DFT results

Within DFT-r2SCAN, AuIr2CoLa6 (space group R3) is found to have a mean Bader basin volume V_Bader of La of 28.6 Å³, a mean Bader basin volume V_Bader of Co of 26.9 Å³, a mean Bader basin volume V_Bader of Ir of 34.9 Å³ and a mean Bader basin volume V_Bader of Au of 36.1 Å³.
RhNiLaSbAs (space group P4/nmm) was studied in DFT-r2SCAN, where its mean Bader basin volume V_Bader of La equals 21.1 Å³, its mean Bader basin volume V_Bader of Ni equals 13.6 Å³, its mean Bader basin volume V_Bader of Rh equals 19.9 Å³, its mean Bader basin volume V_Bader of Sb equals 22.8 Å³ and its mean Bader basin volume V_Bader of As equals 19.3 Å³.
Within DFT-r2SCAN, ordered Ba0.5Sr1.5Ge (space group Pmc2_1) is found to have a mean Bader basin volume V_Bader of Ba of 32.7 Å³, a mean Bader basin volume V_Bader of Sr of 23.6 Å³ and a mean Bader basin volume V_Bader of Ge of 53.7 Å³.
Within r2SCAN+rVV10, BaEuI2Br2 (space group P2/c) is found to have a mean Bader basin volume V_Bader of Ba of 28.6 Å³, a mean Bader basin volume V_Bader of Eu of 22.4 Å³, a mean Bader basin volume V_Bader of I of 51.8 Å³ and a mean Bader basin volume V_Bader of Br of 41.4 Å³.